Calculated properties

According to r2SCAN, rhombohedral Mg4Pt2Cu in R-3m has an imaginary dielectric function ε2 (interband only) at 3 eV of 7.8 and an imaginary dielectric function ε2 (interband only) at 5 eV of 3.9.